Simulation summary

With rev-vdW-DF2, we obtain for a 2D sheet of CdTeMoO6 (No. 113) (2-layer-thick film) an energy of cleavage of 0.45 J/m2.